DFT results

r²SCAN gives KTaMoO$_{6}$ (space group #6) a density ρ of 5.65 g/cm3 and an atomisation energy per atom of 6.01 eV per atom.
r2SCAN+rVV10 predicts that Pd2Cu2Zn3Sn (space group R-3m) has a density ρ of 9.56 g/cm3, a formation energy ΔE$_{cp}$ relative to the most competing phases of 61 meV/atom, an atomisation energy per atom of 3.49 eV per atom and a N(E$_{F}$) of 0.28 per eV per atom.
When Rb2O (Fm-3m) is measured, the density is 4.05 g/cm³ (fluorite, X-ray) and the cohesive energy is 2.58 eV per atom (heats of formation). r2SCAN+rVV10 gives antifluorite Rb$_{2}$O (space group #225) a density ρ of 4.13 g/cm3, a formation energy ΔE$_{cp}$ relative to the most competing phases of -151 meV/atom and an atomisation energy per atom of 2.61 eV per atom.
r²SCAN gives Hf2TiSb (space group I-4) a density ρ of 10.41 g/cm3, a formation energy ΔE$_{cp}$ relative to the most competing phases of 18 meV/atom, an atomisation energy per atom of 5.42 eV per atom and a N(E$_{F}$) of 0.62 per eV per atom.